crystal	symmetry	functional	theoretical Eg [eV]
CaO3P	R-3, no. 148	HLE17	2.04